Computed values

niobium disilicide (P6_222), neutral Nb vacancy (V_{Nb}), Δμ_Nb = 0 relative to the pure element by r2SCAN+rVV10 on rescaled r2SCAN geometries (remark: not checked against measurements) => formation energy E_f 4.06 eV